WC (P-6m2), free-standing 0.65 nm diameter [10-10] nanowire, 16 atoms per repeat, as W8C8, 300 K, current along the wire / RPBE on rescaled r²SCAN geometries (remark: not checked against measurements; functionals differ widely on its moments; gapped, so only thermal carriers conduct and the value is very unsure) / ballistic conductance: 0.0220 G₀ / ballistic conductance per cross-sectional area: 0.0051 ×10¹⁵ S/m² / ratio to the bulk's ballistic conductance per area: 0.0185 / ratio to the bulk's conductivity (at the same constant relaxation time): 0.0055
nickel disilicide (Fm-3m), C atoms randomly occupying interstitial sites, 5.8 per 100 lattice sites, atoms at rest, averaged over directions / r²SCAN + Kubo-Greenwood on PBEsol geometries (remark: not checked against measurements; many defects may have changed form on relaxing; not fully relaxed) / residual resistivity: 122 μΩ cm / residual resistivity per defect concentration: 21 μΩ cm per % of sites
amorphous ternary oxide containing indium and zinc in a mole ratio of 1 to 3, Zn atom (neighbours O at 1.90, 1.95, 2.03 and 2.13 Å; nearest metal Zn at 2.71 Å; 2.55 Å from the defect) at interstitial H (charge +1; as a hydroxyl; nearest metals Zn at 2.5 Å, Zn at 2.5 Å, Zn at 2.6 Å, Zn at 2.6 Å and Zn at 2.6 Å) / r2SCAN (remark: not checked against measurements; a learned potential made the glass; includes a lasting rearrangement of the glass; without the cell's charged background, about 0.2 eV higher per unit of positive charge; with the core hole its sign may differ) / initial-state Zn 1s binding-energy shift (relative to its element's mean in the defect-free film): 0.66 eV / initial-state Zn 1s binding-energy shift (relative to the same atom without the defect): -0.55 eV
Al(C2H5)F2 adsorbed on Al-terminated RuAl(100) / optB88-vdW//rev-vdW-DF2 (remark: the same calculation in rev-vdW-DF2 missed its lab check on binding energies) / harmonic free energy of adsorption at 10 Pa (200 °C): -1.16 eV / harmonic free energy of adsorption at 10 Pa (300 °C): -0.88 eV / harmonic free energy of adsorption at 10 Pa (400 °C): -0.59 eV
hafnium zirconate (Pc), oxygen divacancy (V_{O}–V_{O}), polar orthorhombic phase, Hf and Zr in alternate (001) planes, charge +1, spin 1/2, on the O site with 1 Hf and 2 Zr at a mean 2.11 Å and the O site with 2 Hf and 2 Zr at a mean 2.19 Å, about C1 symmetry, nucleus: Hf with 6 O at 2.03 to 2.24 Å, 3.91 Å from the atom with the most spin / DD-PBE0 on HSE06 geometries / net spin on the atom (in its Voronoi cell): 0.178 electrons
RhCl(CO)(a) → RhCl(a) + CO(a), RhAl(110), Al/Rh termination / rev-vdW-DF2 / Rh-C distance in the transition state (breaking bond): 2.59 Å / magnitude of the transition state's imaginary frequency (rigid slab): 155 cm-1 / net Bader charge on the adsorbate in the transition state: -1.48 e / zero-point correction to the forward barrier: -0.03 eV
polar orthorhombic (Pca21) ZrO2 with Sc on 6.25% of the cation sites and compensating vacancies on 1.56% of the O sites, (111) film at +1% biaxial strain, one quasi-random Zr30Sc2O63 cell, uniform polarization reversal with oxygen crossing the cation planes, through Pbcm / PBEsol (remark: the same calculation in r2SCAN+rVV10 missed its lab check; real films switch at far lower fields) / intrinsic coercive field from the path's steepest slope (forward): 15.7 MV/cm / intrinsic coercive field from the path's steepest slope (backward): 15.5 MV/cm
amorphous HfO2 surface with an OH density of 6.7 nm⁻², reaction [C4H9S]* + Hf(OtBu)4 → OtBu* + [C4H9S]Hf(OtBu)3 (Hf(OtBu)4 = tetrakis(tert-butoxo)hafnium) at a full inhibitor layer of butanethiol (bound by BuSH + OH* → C4H9S* + H2O; 3.3 per nm²), 1.19 nm² cell / optB88-vdW//r²SCAN+rVV10 (remark: not checked against measurements; one patch of a glass that a learned potential made; the separated products may be too high) / reaction energy (from the separated reactants to the separated products): 0.36 eV
clean C54-TiSi2(001), reaction Ru(tmm)(CO)3 → Ru(tmm)(CO)2* + CO* (Ru(tmm)(CO)3 = tricarbonyl(trimethylenemethane)ruthenium) at a full inhibitor layer of trimethoxy(propyl)silane (bound by Si(nPr)(OMe)3 → SiC5H13O2* + CH3O*; 1.3 per nm²), 1.57 nm² cell / r²SCAN+rVV10 (remark: not checked against measurements; the inhibitors move aside, over an unknown barrier; the slab has a lower form; the top may be a constrained point on the way into the layer) / transition-state energy (relative to the separated reactants): -0.52 eV / shift of the transition-state energy by the inhibitor (inhibited less uninhibited surface, each at its best site): 1.87 eV
InGaZnO4 in the amorphous state, O atom (bonded to 3 In; 2.99 Å from the defect) at an O vacancy holding one H (charge -1; as H on metal; the missing O was bonded to 1 In, 1 Ga and 2 Zn; nearest metals Ga at 1.7 Å, Zn at 2.0 Å, Zn at 2.4 Å, In at 3.1 Å and Ga at 3.2 Å) / LAK on r²SCAN geometries (remark: such values missed their lab check; a learned potential made the glass; it may ionize in a larger cell; metals trap two of the electrons, and in HSE06 such forms are almost never as stable as charge +1) / quadrupole coupling C_Q of ¹⁷O: 4.91 MHz
clean W(110) surface, (diisopropylamino)silane adsorbed on a full inhibitor layer of butanethiol (bound by BuSH → C4H9* + S* + ½ H2; 2.7 per nm²), less one molecule per cell,, 1.48 nm² cell / rev-vdW-DF2//r²SCAN+rVV10 (remark: not checked against measurements) / molecular adsorption energy (negative if bound): -2.77 eV
surface reaction SiH3CH2CHCH2* → SiH2CH2CHCH2* + H* on the Si-terminated MnP-type RhSi(011) surface (axes b < a < c) / rev-vdW-DF2 (remark: not checked against measurements) / reaction energy (each species adsorbed separately): -1.17 eV
1T-Nb2CS2, r2SCAN structure / r²SCAN with spin–orbit coupling + Boltzmann transport with a constant mean free path (remark: not checked against measurements; without dispersion, so weakly bound layers or chains may lie too far apart) / transverse orbital magnetoresistance Δρ/ρ (averaged over three axes, with field times mean free path at 100 T nm): 1.5 % / transverse orbital magnetoresistance Δρ/ρ (averaged over three axes, with field times mean free path at 1000 T nm): 55 % / longitudinal orbital magnetoresistance Δρ/ρ (averaged over three axes, with field times mean free path at 100 T nm): 1.1 % / longitudinal orbital magnetoresistance Δρ/ρ (averaged over three axes, with field times mean free path at 1000 T nm): 18 %
CCH2OH adsorbed on the Co(0001) surface / rev-vdW-DF2 / net Bader charge on the adsorbate: -0.46 e / work function change on adsorption (one adsorbate per 0.85 nm²): 0.03 eV / highest harmonic wavenumber of the adsorbate: 3550 cm-1
Al on Mo's site in free-standing monolayer 2H-MoSe2 / rev-vdW-DF2 (remark: such values missed their lab check) / transition level above valence band (+1/0): -0.11 eV / transition level below conduction band (+1/0): 1.60 eV / transition level relative to the vacuum level (+1/0): -5.64 eV / transition level above valence band (0/-1): 0.83 eV / transition level below conduction band (0/-1): 0.67 eV / transition level relative to the vacuum level (0/-1): -4.71 eV
vacancy-compensated Sr-doped Pca2₁ ZrO2, Sr on 3.12% of cation sites and vacancies on 1.56% of O sites, clamped to the polar phase's (111) plane at -2% biaxial strain, in its own lowest orientation, one quasi-random Zr31SrO63 cell / r²SCAN+rVV10 / volume per cation site: 33.37 Å³ / mean in-plane stress (positive if tensile): -7.8 GPa
α-aluminium oxide, In-on-Al substitution (In_{Al}), charge +1, spin 1/2, about C1 symmetry, nucleus: In with 6 O at 1.99 to 2.37 Å, part of the defect, 2.37 Å from the atom with the most spin / PBEsol on HSE06 geometries / quadrupole coupling eQVzz/h of ¹¹⁵In: 199 MHz / net spin on the atom (in its Voronoi cell): 0.009 electrons
hydrolysis of Si(OSiH3)2F–OSiH3 (a cluster mimicking SiO2) at the Si–O bond promoted by H2SO4(aq), 3 further explicit waters, etchant at 1 mol/L, its parts already together, an alternative to the lowest path found, associative path / LC-ωPBE-D3(BJ)/SMD//B3LYP-D4 (remark: this method missed its lab check) / Gibbs energy barrier at 25 °C (largest rise from the reactants or any minimum reached first): 71.9 kJ/mol
Cu (Fm-3m), randomly placed Si atoms on Cu sites, 5.8 per 100 lattice sites / LDA on PBEsol geometries / density of states at the Fermi level: 0.29 states/(eV atom)
amorphous indium gallium zinc oxide with an atomic ratio of In:Ga:Zn = 1:3:6, O atom (bonded to 1 In, 1 Ga and 1 Zn; 3.56 Å from the defect) at interstitial H (charge +1; as a hydroxyl; nearest metals Zn at 2.5 Å, Zn at 2.5 Å, In at 2.7 Å, Ga at 2.9 Å and Zn at 3.0 Å) / LAK on r²SCAN geometries (remark: such values missed their lab check; a learned potential made the glass; the structure isn't a minimum in HSE06) / quadrupole coupling C_Q of ¹⁷O: 5.15 MHz
MeSH adsorbed on amorphous SiO2 with 4.1 Si-CH3 per nm², coverage 0.69 per nm², intact / r²SCAN+rVV10 (remark: one small patch, and a learned potential made the glass) / shortest nonbonded distance from adsorbate H to surface O: 2.46 Å / largest change in S-H bond length on adsorption: 0.003 Å / largest change in C-H bond length on adsorption: -0.002 Å / largest change in S-C bond length on adsorption: 0.001 Å
polar orthorhombic (Pca21) HfO2 with Al on 12.5% of the cation sites and compensating vacancies on 3.12% of the O sites, with the dopants filling adjacent cation planes in turn, normal to the polar phase's b axis, stress-free, Hf28Al4O62 cell, uniform polarization reversal with the polar and spacer layers swapping roles / HSE06 on r²SCAN+rVV10 geometries (remark: includes an atom's hop to another site; another path to the same state is lower) / calculated band gap (at the transition state): 5.29 eV
cubic zinc-blende Al0.75Sc0.25N with 2.08% of the cations substituted by Gd, stress-free, one quasi-random Al35Sc12GdN48 cell / r²SCAN+rVV10 (remark: not checked against measurements) / lattice constant a: 4.510 Å
diamond cubic Si (Fd-3m), S on Si's site next to interstitial C, charge +1, spin 1/2, about Cs symmetry, nucleus: Si with 4 Si at 2.34 to 2.36 Å, 3.37 Å from the atom with the most spin, mean of 2 alike / PBEsol on HSE06 geometries (remark: another electronic state than HSE06's; the isotropic part lacks core polarization) / isotropic ²⁹Si hyperfine coupling a: -5.55 MHz / axial ²⁹Si hyperfine coupling b (A∥ = a + 2b): -2.31 MHz